Calculated properties

[r2SCAN+rVV10] antiparallel bilayer of CdI2-type ZnBr2 on SnSe2 in AbC CbA stacking, sites lettered from the bottom, anions in capitals, strained to a common lattice (remark: not checked against measurements): total energy minus that of the AbC AcB-stacked structure = 63.08 meV per unit cell, interlayer separation measured between the facing planes of atoms = 3.888 Å, change in electrostatic potential from the bottom vacuum to the top vacuum = 39.9 mV
[LC-ωPBE-D3(BJ)/SMD//B3LYP-D4] the aqueous cleavage of the W-O bond of WO2(OH)-OWO2OH (a cluster model of WO3) by HBr, 3 further explicit waters, etchant at 1 mol/L, its parts already together, a path on which the metal first binds the new group (remark: this method missed its lab check; the change with temperature is unreliable; the metal has fewer neighbors than in many solids, so may react far more easily than its film; the metal may hold too few waters; ωB97M-V's barriers on metals are below measured ones; forms with a further bridge, which can be much lower, were left out): lg(k/s⁻¹) per bond from Eyring theory at 80 °C and c(preassociated etchant) = 1 mol/L = 4.2
[r2SCAN molecular dynamics] bare bixbyite In2O3(111), recoil ejection of O from the surface, kick along the outward normal to the O atom, which has 4 O-In bonds to the surface and lies 1.36 Å below the highest atom, 1.78 nm² cell at 0 K (remark: not checked against measurements; from the kinematics of one elastic head-on hit from behind, so not a sputtering threshold): minimum He ion energy needed to transfer the threshold recoil energy = 11.5 eV, minimum Ne ion energy needed to transfer the threshold recoil energy = 7.48 eV, minimum Ar ion energy needed to transfer the threshold recoil energy = 9.04 eV, minimum Kr ion energy needed to transfer the threshold recoil energy = 13.7 eV, minimum Xe ion energy needed to transfer the threshold recoil energy = 19.1 eV, electron energy Ee required to produce the threshold recoil in a head-on elastic collision = 51.3 keV
[r2SCAN ΔSCF on r2SCAN+rVV10 geometries] hydroxylated anatase TiO2(001), with 4.7 terminal OH per nm², Zr atom (bonded to 4 Cl, and to 3 O of the surface) of intact adsorbed ZrCl4, coverage 0.78 per nm² (remark: not checked against measurements; the real surface's full reconstruction is left out; less sure for a transition metal in a compound): Zr 3d5/2 core-level shift with respect to Zr bound to 4 Cl atoms in gaseous ZrCl4 = -1.49 eV, Zr 3d5/2 CLS in the initial-state approximation, relative to Zr bonded to 4 Cl in an isolated ZrCl4 molecule = -0.06 eV, final-state component ΔE_final of the Zr 3d5/2 shift from Zr bonded to 4 Cl in ZrCl4 gas = -1.43 eV
[PBEsol] α-cristobalite SiO2(101) with 4.9 single silanols per nm², band of the Si-O stretch of OH bonded to Si (3 modes per cell) at the reacting site after the step O-HfCl3* + MeNH2 → O-HfCl2(NHMe)* + HCl (earlier: HfCl4 binds at O-H and loses Cl as HCl), 1.6 nm² cell (remark: not checked against measurements; another conformer than in r2SCAN+rVV10; the product may have lower forms): IR band intensity per simulation cell (electric field along the surface normal) = 75 km/mol
[ωB97M-V/SMD//B3LYP-D4] second transition state in the aqueous cleavage of the Si-Ge bond of Si(OH)2-Ge on an edge of a ten-atom cage cut from silicon and capped with H, as on a (100) face, with Si elsewhere (a cluster model of SiGe) by HF, 3 further explicit waters, etchant at 1 mol/L, associative path; at this point: Si-Ge breaks: Wiberg bond order (WBO) of the silicon–germanium bond to the leaving group = 0.30, central Si atomic charge (IAO) = 1.49 e, partial charge on the leaving germanium from intrinsic atomic orbital analysis = -0.46 e
[r2SCAN+rVV10] (La, Ga) co-substituted perovskite BaTiO3 (2 La on Ba sites and 2 Ga on Ti sites per 8 formula units), one quasi-random cell, stress-free, space group Cm, pseudocubic axes a ≤ b ≤ c (remark: not checked against measurements; includes local shifts around the defects): average Ti polar off-centering along a = 0.034 Å, b component of the average Ti polar displacement = 0.058 Å, mean Ti polar displacement ⟨uc⟩ = 0.058 Å
[HSE06] sinoite (Si2N2O), aluminum substitutional on silicon complexed with oxygen on the nitrogen site, charge -1, spin 1/2, about C1 symmetry, nucleus: Al with 2 O at 1.71 to 1.74 Å and 2 N at 1.83 to 1.84 Å, part of the defect, 3.65 Å from the atom with the most spin (remark: this charge is never the stable one): ∫(ρ↑ − ρ↓) dV over the atom's Voronoi cell = 0.000 electrons